Within PBEsol, the band of the rock of CH3 bonded to C (mixed with the wag of CH2 bonded to C and Zn; C-C stretch of CH3 bonded to C; the lower in wavenumber of 2 such; one mode per cell) at the reacting site after the step O-SiMe3* + ZnEt2 → O-ZnEt* + SiMe3Et (earlier: SiMe3(NMe2) binds at O-H and loses NMe2 as HNMe2) on alpha-cristobalite SiO₂ (101) surface carrying 4.9 × 10¹⁴ single silanols/cm² (1.6 nm² per periodic cell) (remark: not checked against measurements; the product may have lower forms) is found to have an I_IR per cell (E ⊥ surface) of 4.9 km/mol.
Within r2SCAN, an O atom (bonded to 1 Ga and 3 Zn; 3.87 Å from the defect) at an O vacancy with one H 2.6 Å away (charge -1; as H on metal; the missing O was bonded to 1 Ga and 2 Zn; the metals nearest to the vacant site are Zn at 1.4 Å, Zn at 1.5 Å, Zn at 1.8 Å, Ga at 2.5 Å and Zn at 2.9 Å) in amorphous Ga-Zn oxide (Ga:Zn = 1:5) (remark: such values missed their lab check; a learned potential made the glass; it may ionize in a larger cell; metals trap two of the electrons, and in HSE06 such forms are almost never as stable as charge +1) is found to have a nuclear quadrupole coupling constant C_Q of ¹⁷O of 2.97 MHz and a η (EFG) of 0.35.
Within RPBE, diffusion of the pair of substitutional Ru and a vacancy on Ni sites in bulk MnP-type NiSi (remark: not checked against measurements) is found to have a migration energy barrier of 2.64 eV.
Within binary-encounter-Bethe (BEB) theory on Hartree-Fock orbitals with an ωB97M-V threshold, gaseous GaH(OtBu) (name: (tert-butoxo)hydridogallium) (remark: this method missed its lab check) is found to have a maximum total EI cross section of 15.2 Å².
interstitial O near the interface of Al2O3 on 4H-SiC(0001) (0.4 Å into the amorphous Al2O3 from interface 2, the C face, (000-1), of 4H-SiC against Al2O3, bonded to 3 Si at charge +2, bonded to 2 Al + 1 C at charge -2) was studied in TASK (remark: one site in one model; includes a wider rearrangement of the stack; the defect moves or rebonds away from this site; its depth differs with its charge; the same calculation in HSE06 missed its lab check), where its effective correlation energy U_eff at charge state +1 equals -0.65 eV.
HCOOH adsorbed on Ru(101̄5) with a precoverage of 8.9 CO nm⁻² (slab cell with a surface area of 1.35 nm²) was studied in rev-vdW-DF2 (remark: this method missed its lab check on clean surfaces; the layer rearranges into a higher form than its reference, and a lower one may exist; the search may have missed a lower arrangement of the layer), where its surface binding energy of the adsorbate, E_b (negative if bound) equals -0.92 eV.
Within transition-state theory on RPBE//r2SCAN+rVV10, the reaction O-GaEt2* + H2O → O-GaEt(OH)* + C2H6 (co-reactant's ligand exchange; following O-H* + GaEt3 → O-GaEt2* + C2H6; the grafted Ga is bonded to one O and one OH of the surface) on hydroxylated bixbyite In2O3(111), with 3.4 bridging OH per nm² (1.78 nm² cell) (remark: r2SCAN+rVV10 missed its lab check on barriers; a higher saddle may lie on the way; the barrier may be largely the molecule's release from another site) is found to have a log10 of the rate constant in s⁻¹ from the adsorbed state at 400 °C of 5.5.
Within r2SCAN-D4//rev-vdW-DF2, the sublimation Zn2(C7H21N2SSi2)2(Me)2(s) → Zn2(C7H21N2SSi2)2(Me)2(g) (C7H21N2SSi2 has SMILES C[S+]([N-][Si](C)(C)C)[N-][Si](C)(C)C) (molecular solid, P21/c, 4 f.u. per primitive cell) (remark: the same calculation in rev-vdW-DF2 missed its lab check on differences between like compounds) is found to have an E_sub (no ZPE or thermal corrections) of 120.9 kJ mol⁻¹, an enthalpy of sublimation at 298 K, estimated as the static sublimation energy minus 2RT of 116.0 kJ mol⁻¹ and a D4 London dispersion contribution to the sublimation energy (no vibrations) of 92.8 kJ mol⁻¹.
calcium-doped wurtzite ZnO (8.33% of cation sites) ((0001) epitaxial film, biaxial strain of +2%, alloy modelled by one Zn₄₄Ca₄O₄₈ SQS, spatially uniform P reversal passing through hexagonal BN-like layers) was studied in r2SCAN+rVV10, where its volume per cation at the transition state equals 22.64 Å^3, its c/a ratio at the saddle point equals 1.408 and its calculated band-gap energy (at the transition state) equals 1.71 eV.
N diffusion along the coincidence interface of Ru(0001) with bcc Ta(110) (matched at 6:5 surface cells, rotated by 19.5°, Ta strained by 0.2% and -1.8%) was studied in r2SCAN (remark: this method missed its lab check; an idealized interface; the defect probably lies lower away from the interface; a lower state lies just beyond the searched zone), where its ΔE(N_i) relative to the most stable N state there equals 0.00 eV.
Within ωB97M-V//r2SCAN+rVV10, trisilylamine (TSA) on the bare AlN(101̄0) surface (coverage 1.08 per nm², reacted: split into Si3NH7 (on N) and 2 × H (on Al), 2 Si-H bonds opened) (remark: not checked against measurements; other products may be lower) is found to have a reactive adsorption energy from the gas (negative if exothermic) of -5.40 eV.
the aqueous oxidation of the Si-B bond of SiH2(OH)-BH3⁻ (a cluster model of boron-doped silicon) by H2O2 with NH3 (stepwise oxidation, alternative to the lowest path found, 3 added explicit waters, 1 M preassembled etchant) was studied in r2SCAN-D4/SMD//B3LYP-D4 (remark: this method missed its lab check), where its free energy of activation ΔG_act (25 °C, max. rise from reactants or any prior minimum) equals 68.8 kJ mol⁻¹.
Within DD-PBE0 on HSE06 geometries, a nearest-neighbor Cl_O–Sr_Zr pair in baddeleyite (zirconium oxide) (charge state -2, total spin 1/2, O site with CN = 3 (avg. O–Zr 2.09 Å), point group ≈ C1) is found to have a sum of Cl atomic spin populations of 0.01 electrons, a sum of O atomic spin populations of 0.28 electrons, a sum of Sr atomic spin populations of 0.00 electrons and a sum of Zr atomic spin populations of 0.71 electrons.
the gas-phase reaction Al(Me-amd)3 → Al(Me-amd)2 + Me-amd (Me-amd: N,N'-dimethylacetamidinato) was studied in a collision-limit estimate on r2SCAN-D4//PBE0-D3(BJ) (remark: not checked against measurements), where its log10 of an upper bound on the high-pressure rate constant in s⁻¹ at 200 °C equals -26.4, its log10 of an upper bound on the high-pressure rate constant in s⁻¹ at 300 °C equals -18.1 and its log10 of an upper bound on the high-pressure rate constant in s⁻¹ at 400 °C equals -12.2.
Within rev-vdW-DF2//r2SCAN+rVV10, the removal of one surface atom as H2O(g) on HCl-covered tetragonal SrTiO₃(001), TiO₂-terminated, at 5.0 HCl per nm², starting from the bare surface (1.21 nm² slab cell) (remark: not checked against measurements; a rebuilt layer, which a real surface needn't reach; an upper bound) is found to have a ΔE_rem (minimum over sites found, any ligands supplied by the surface) of 1.21 eV.
Within r2SCAN, an added W atom in a-Al₃O₃N (total cell charge 0, mean over cells of the lowest-energy site) (remark: not checked against measurements; a learned potential made the glass) is found to have an E_sol vs. bulk W of 5.65 eV and an incorporation energy relative to an isolated W atom of -2.28 eV.
An O atom (neighbours Zn at 1.93 Å (which has 5 O), In at 2.13 Å (5 O), In at 2.23 Å (6 O), In at 2.61 Å (6 O)) in a-InGaZnO (In:Ga:Zn = 2:2:1) (melt-quench model no. 8, without defects, 1 eV smearing, energy calibration from the experimental ZnO peak position) was studied in r2SCAN with a full core hole (remark: such values missed their lab check; a learned potential made the glass), where its O K-edge XANES peak energy (peak 5 of 5) equals 546.5 eV.
Within DD-PBE0 on HSE06 geometries, B on Ga's site next to Ca on Ga's site in wurtzite GaN (P63mc) (charge 0, spin 1/2, about Cs symmetry, nucleus: B with 3 N at 1.45 to 1.54 Å, part of the defect, 2.9 Å from the atom with the most spin) is found to have an isotropic ¹¹B hyperfine coupling constant of 0.05 MHz, an A_dip(¹¹B) (A∥ = A_iso + 2A_dip) of 0.59 MHz, a ¹¹B nuclear quadrupole coupling eQV_zz/h of 3.32 MHz and a ∫(ρ↑ − ρ↓) dV over the atom's Voronoi cell of -0.001 electrons.
The band of the antisymmetric Si-N stretch of N bonded to Hf and two Si (one mode per cell) at the reacting site after the step N-HfCl2(NH2)* + NH3 → N-HfCl(NH2)2* + HCl (earlier: HfCl4 binds at N-H and loses Cl as HCl, then NH3 replaces the grafted group's Cl with NH2, releasing HCl) on β-Si3N4(0001) with 6.0 NH2 and 6.0 NH per nm² (1.5 nm² cell) was studied in r2SCAN+rVV10 (remark: the product may have lower forms), where its average length of the bonds undergoing the stretching vibration equals 1.689 Å, its longitudinal interatomic force constant (Cartesian IFC) of the bond equals 21.3 eV/Å² and its contrib. of named motion to band equals 66 %.
The point defect K_Ga in β-gallia (gallium site having 6 oxygen neighbours, mean distance 2.00 Å, excess of spin-up over spin-down worth 1 μB at charge +1 and 0 μB at charge 0) was studied in HSE06 (remark: the same atoms are lower as another defect), where its configuration-coordinate difference ΔQ between the q = +1 and q = 0 equilibrium geometries equals 2.53 amu^½ Å and its maximum ionic displacement between the +1 and 0 charge states equals 0.17 Å.
Within LAK on r2SCAN geometries, an O atom (neighbours Ga at 1.87 Å (which has 4 O), In at 2.07 Å (5 O), In at 2.24 Å (6 O); 1.81 Å from the defect) at an O vacancy (charge +2; the missing O was bonded to 2 In and 1 Ga; nearest metals Ga at 2.1 Å, In at 2.3 Å, In at 3.2 Å, In at 3.2 Å and Zn at 4.0 Å) in low-density a-InGaZnO₄ (ρ = 4.75 g/cm³) (remark: such values missed their lab check; a learned potential made the glass; includes a lasting rearrangement of the glass) is found to have a nuclear quadrupole coupling constant C_Q of ¹⁷O of 5.52 MHz and a η (EFG) of 0.30.
Within HSE06 on r2SCAN geometries, a Zn atom (bonded to 4 O; 2.36 Å from the defect) at interstitial H (charge -1; as a hydroxyl; nearest metals Zn at 2.2 Å, Zn at 2.4 Å, Ga at 2.5 Å, Ga at 3.0 Å and Ga at 3.0 Å) in amorphous Ga-Zn oxide (Ga:Zn = 1:1) (remark: such values missed their lab check; a learned potential made the glass; metals trap two of the electrons; includes a lasting rearrangement of the glass) is found to have a zinc-67 quadrupolar coupling C_Q of 14.0 MHz.
Within optB86b-vdW on r2SCAN geometries, the point defect Sb_C in zirconium(IV) carbide (ZrC) (Fm3̄m) (remark: not checked against measurements) is found to have a heat of solution of antimony (references: bulk Sb, diamond-phase carbon) of 5.10 eV.
Within LAK on r2SCAN geometries, an O atom (bonded to 3 In; 3.44 Å from the defect) at an O vacancy (charge 0; the missing O was bonded to 3 In and 1 Zn; nearest metals In at 1.7 Å, In at 2.2 Å, Zn at 2.3 Å, In at 2.7 Å and Zn at 3.4 Å) in a-In-Zn-O (cation ratio In:Zn = 2:1) (remark: such values missed their lab check; a learned potential made the glass; it may ionize in a larger cell) is found to have a nuclear quadrupole coupling constant C_Q of ¹⁷O of 1.73 MHz.